Task: estimate the HSE06 result for O on As's site next to a vacancy of Ga in zinc-blende GaAs [F-43m] (charge -1, spin 1/2, about Cs symmetry, nucleus: As with 4 Ga at 2.45 to 2.47 Å, 4.16 Å from the atom with the most spin, mean of 2 alike, the lower in isotropic coupling's size of 2 such) (remark: rough, as it's sensitive to the k-mesh).
Answer: quadrupole coupling eQVzz/h of ⁷⁵As 9.18 MHz and field-gradient asymmetry η 0.26